First-principles data

According to r2SCAN+U, Ba4Mn3ThO12 (R-3m) has an energy of formation of -2.85 eV per atom.
At the r2SCAN+U level, orthorhombic Na$_2$MnFeF$_7$ (Imma) shows an energy of formation of -2.87 eV per atom.
According to DFT (r2SCAN), MnNi2Au (I4/mmm) has an energy of formation of -0.11 eV per atom.
According to r2SCAN+rVV10, triclinic C$_{32}$H$_{16}$Cl$_2$GeN$_8$ (P$\bar{1}$) has an energy of formation of -0.01 eV per atom.
According to r2SCAN+rVV10, orthorhombic C$_6$H$_3$N$_5$O$_6$ (Pca2$_1$) has an energy of formation of 0.01 eV per atom.
According to r2SCAN+rVV10, monoclinic Au(SeH)Se (C2/m) has an energy of formation of -0.01 eV per atom.
According to r2SCAN+U, monoclinic Tl$_5$Ce$_2$Br$_{12}$ (C2/m) has an energy of formation of -1.42 eV per atom.
According to DFT (r2SCAN), orthorhombic ScMg$_2$Ag (Cmcm) has an energy of formation of -0.14 eV per atom.